Simulation summary

Compound	System	Theory	Remark	(2-/0) transition level below the conduction band [eV]
O_i in amorphous InGaZnO4	at a site where it rests at charge 0 as a peroxide ion, with O bonded to Ga at 1.94 Å, Ga at 2.32 Å, and O bonded to Ga at 1.89 Å, Zn at 2.27 Å, Zn at 2.36 Å	DFT-r2SCAN	a learned potential made the glass; not checked against measurements, and a related check on crystals missed; the RPA puts such levels lower in energy; one site in one model	0.94